First-principles data

compound; case; method; remark; result
amorphous SiO2 surface model (OH coverage = 4.1 nm⁻²); "band of the O-H stretch of hydrogen-bonded OH bonded to Si (the 2nd highest in wavenumber of 3 such; one mode per cell) at the reacting site after the step O-H* + SiMe3(NMe2) → O-SiMe2(NMe2)* + CH4, 1.5 nm² cell"; r2SCAN+rVV10; "one small patch, and a learned potential made the glass; the product may have lower forms"; "average length of the bonds undergoing the stretching vibration 0.983 Å; H-bond contact distance between H and O 1.66 Å"
fully H-covered Si(110) surface (one terminal H per first-layer Si); "band of the Si-H stretch of SiH bonded to three Si (the higher in wavenumber of 2 such; one mode per cell) at the reacting site after the step Si-H* + SiMe3(NMe2) → Si-SiMe3* + HNMe2, 1.3 nm² cell"; rev-vdW-DF2; the product may have lower forms; average length of the bonds undergoing the stretching vibration 1.498 Å